Cs4Sr4P2BiAs in I4mm / r2SCAN meta-GGA / electron effective mass: 0.24 m_e
HfSe2Br2 in C2/m / r2SCAN+D3(BJ)-ATM / electron effective mass: 0.56 m_e